DFT results

GAM run on CaAu2In [P4/mmm] finished: heat of formation = -0.37 eV per atom
DFT (PBEsol) run on trigonal CdCsLiO2 [P3m1] finished: average electron effective mass = 0.28 m0